formula  case  theory  remark  contribution of the assigned motion to the band [%]
Q³ α-cristobalite SiO$_2$(101) surface (4.9 SiOH nm⁻²)  band of the bend of OH bonded to Si (mixed with the Si-O stretch of OH bonded to Si; 3 modes per cell) at the reacting site after the step O-H* + HfCl4 → O-HfCl3* + HCl, 1.6 nm² cell  r²SCAN+rVV10  the product may have lower forms; less sure, as it couples to atoms that were held  69
H-passivated Si(111) surface with one H bonded to each top-layer Si  band of the rock of CH2 bonded to C and N (mixed with the rock of CH3 bonded to C; 3 modes per cell) at the reacting site after the step Si-H* + Hf(NEtMe)4 → Si-Hf(NEtMe)3* + HNEtMe, 1.2 nm² cell  r²SCAN+rVV10  the product may have lower forms  46